Crystal & Symmetry & Case & Method & Remark & ⁸⁷Sr Fermi contact constant a [MHz] & b(⁸⁷Sr) (hyperfine convention A∥ = a + 2b) [MHz] \\
\hline
ordered Hf$_{0.5}$Zr$_{0.5}$O$_{2}$ & Pc, #7 & defect pair of an O vacancy and substitutional Sr on the Hf site, polar orthorhombic phase, Hf and Zr in alternate (001) planes, charge +1, spin 1/2, on the O site with 2 Hf and 1 Zr at a mean 2.11 Å, about C1 symmetry, nucleus: Sr with 7 O at 2.30 to 2.72 Å, part of the defect, 2.65 Å from the atom with the most spin & PBEsol on HSE06 geometries & this charge is never the stable one; the isotropic part lacks core polarization & -0.83 & -1.57 \\